- α-quartz silica, substitutional Al impurity at the Si site (Al_Si), charge +1, spin 1, about C2 symmetry, nucleus: Al with 4 O at 1.67 to 1.80 Å, part of the defect, 1.8 Å from the atom with the most spin: DD-PBE0 on HSE06 geometries (remark: HSE06, which gave the structure, may spread the hole too far; the isotropic part lacks core polarization) isotropic hyperfine parameter a for ²⁷Al -27.7 MHz, ²⁷Al anisotropic hyperfine constant b (A∥ = a + 2b) -0.83 MHz